| Crystal | Symmetry | Theory | Energy at which direct absorption first reaches 1 per micrometre [eV] | Calculated offset of the absorption onset above the band gap [eV] | Energy at which direct absorption first reaches 10 per micrometre [eV] | Direct optical absorption coefficient α at λ = 589 nm [per μm] | Ideal solar cell efficiency for a 0.5 μm thick absorber with direct absorption only [%] |
|---|---|---|---|---|---|---|---|
| KVCl2F | P4/mmm | r2SCAN+U shifted to the HSE06 gap | 5.67 | 1.85 | 5.72 | 0.00 | 0.0 |
| K2MnU3O12 | R-3m | r2SCAN+U shifted to the HSE06 gap | 3.21 | 0.18 | 3.57 | 0.00 | 2.6 |